crystal; space group; theory; computed E_g [eV]
Al1 As2 In2 N1; #156; DFT (PBEsol); 0.0